Relaxed structures from a DFT study of the reaction C2H4(g) → C2H4* (addition to dangling bonds; one C atom bonds to each site) at two top atoms that face each other across a trough (bare Si and bare Si) on otherwise H-covered Si(110)

They can include metastable forms and reference structures, such as a clean host or a free molecule. Learned potentials proposed many of the starting structures, and made any amorphous part.

A slab (C2H26Si60), relaxed in r2SCAN+rVV10 with the first 24 atoms held:
88
Lattice="11.5311 0 0 0 10.8716 0 0 0 25" pbc="T T F"
H 0 0.499 6
H 3.844 0.499 6
H 7.687 0.499 6
H 1.922 3.578 6
H 5.766 3.578 6
H 9.609 3.578 6
H 0 5.934 6
H 3.844 5.934 6
H 7.687 5.934 6
H 1.922 9.014 6
H 5.766 9.014 6
H 9.609 9.014 6
Si 0 1.359 7.217
Si 3.844 1.359 7.217
Si 7.687 1.359 7.217
Si 1.922 2.718 7.217
Si 5.766 2.718 7.217
Si 9.609 2.718 7.217
Si 0 6.795 7.217
Si 3.844 6.795 7.217
Si 7.687 6.795 7.217
Si 1.922 8.154 7.217
Si 5.766 8.154 7.217
Si 9.609 8.154 7.217
Si 3.843 0.001 9.132
Si 7.686 0 9.131
Si 1.924 4.081 9.126
Si 5.762 4.079 9.126
Si 9.612 4.08 9.127
Si 0.002 5.435 9.127
Si 3.845 5.44 9.143
Si 7.685 5.432 9.127
Si 1.925 9.509 9.134
Si 5.763 9.513 9.127
Si 9.608 9.514 9.129
Si 0.002 10.868 9.128
Si 0.005 1.358 11.045
Si 3.841 1.366 11.05
Si 7.692 1.374 11.043
Si 1.922 2.724 11.042
Si 5.763 2.724 11.048
Si 9.617 2.723 11.045
Si -0.001 6.79 11.048
Si 7.681 6.789 11.044
Si 9.604 8.141 11.037
Si 5.761 8.153 11.043
Si 3.844 6.783 11.085
Si 1.925 8.143 11.052
Si 5.775 9.549 12.932
Si 9.606 9.499 12.95
Si 11.528 10.844 12.946
Si 3.834 0.004 12.966
Si 7.702 0.013 12.953
Si 1.919 4.073 12.967
Si 5.764 4.079 12.98
Si 9.609 4.076 12.969
Si 0 5.435 12.971
Si 3.842 5.434 13.034
Si 7.688 5.436 12.969
Si 1.926 9.493 12.976
Si 1.873 2.678 14.849
Si 5.757 2.667 14.833
Si 5.78 8.194 14.823
Si 11.502 1.325 14.851
Si 3.821 1.372 14.89
Si 7.684 1.364 14.885
Si 9.606 2.701 14.874
Si 0.007 6.801 14.882
Si 7.687 6.826 14.861
Si 1.941 8.132 14.899
Si 9.619 8.148 14.87
Si 3.889 6.818 14.955
H 1.795 3.557 16.05
H 5.791 9.057 16.048
H 3.83 0.493 16.099
H 7.685 0.48 16.09
H 11.51 0.462 16.072
H 9.636 3.566 16.093
H 11.512 5.921 16.092
H 7.666 5.96 16.082
H 1.912 9.021 16.104
H 9.614 9.03 16.077
H 5.199 5.593 16.645
C 4.206 6.047 16.71
C 3.237 5.139 17.32
H 4.309 6.973 17.295
H 3.463 4.088 17.431
H 2.275 5.493 17.665

A slab (C2H26Si60), relaxed in r2SCAN+rVV10 with the first 24 atoms held:
88
Lattice="11.5311 0 0 0 10.8716 0 0 0 25" pbc="T T F"
H 0 0.499 6
H 3.844 0.499 6
H 7.687 0.499 6
H 1.922 3.578 6
H 5.766 3.578 6
H 9.609 3.578 6
H 0 5.934 6
H 3.844 5.934 6
H 7.687 5.934 6
H 1.922 9.014 6
H 5.766 9.014 6
H 9.609 9.014 6
Si 0 1.359 7.217
Si 3.844 1.359 7.217
Si 7.687 1.359 7.217
Si 1.922 2.718 7.217
Si 5.766 2.718 7.217
Si 9.609 2.718 7.217
Si 0 6.795 7.217
Si 3.844 6.795 7.217
Si 7.687 6.795 7.217
Si 1.922 8.154 7.217
Si 5.766 8.154 7.217
Si 9.609 8.154 7.217
Si 0.004 0 9.131
Si 3.845 -0.001 9.128
Si 1.925 4.079 9.128
Si 5.76 4.083 9.134
Si 9.609 4.082 9.123
Si 0.001 5.433 9.128
Si 3.841 5.442 9.137
Si 7.686 5.434 9.13
Si 1.924 9.509 9.132
Si 5.764 9.508 9.133
Si 9.611 9.515 9.131
Si 7.684 10.87 9.125
Si 0.005 1.373 11.043
Si 3.838 1.363 11.046
Si 7.687 1.372 11.034
Si 9.612 2.725 11.039
Si 0.006 6.787 11.048
Si 7.681 6.794 11.046
Si 1.929 8.14 11.044
Si 5.752 8.14 11.045
Si 9.612 8.143 11.042
Si 1.926 2.735 11.057
Si 5.759 2.724 11.067
Si 3.843 6.765 11.08
Si 3.832 10.817 12.919
Si 7.669 10.827 12.903
Si 0.007 10.866 12.941
Si 1.958 4.104 12.975
Si 9.624 4.094 12.95
Si 5.752 4.156 12.963
Si 0.018 5.446 12.984
Si 7.71 5.458 12.989
Si 1.904 9.477 12.971
Si 5.754 9.463 12.983
Si 9.619 9.51 12.954
Si 3.831 5.537 13.103
Si 5.744 2.579 14.749
Si 3.795 1.285 14.839
Si 7.751 1.307 14.81
Si 9.631 2.707 14.84
Si 0.007 1.344 14.86
Si 1.92 2.701 14.863
Si 0.024 6.836 14.881
Si 7.665 6.863 14.875
Si 1.994 8.118 14.88
Si 5.65 8.088 14.89
Si 9.617 8.161 14.871
Si 3.8 6.657 15.19
H 7.703 0.468 16.045
H 1.889 9.054 16.048
H 3.867 0.457 16.084
H 11.518 0.489 16.086
H 1.948 3.522 16.114
H 9.582 3.541 16.084
H 5.787 4.89 16.11
H 11.516 5.947 16.086
H 7.737 5.963 16.077
H 5.769 9.028 16.055
H 9.616 9.055 16.072
C 5.437 3.911 16.414
H 4.365 3.819 16.553
C 6.32 2.961 16.875
H 7.381 3.176 16.929
H 5.976 2.047 17.347
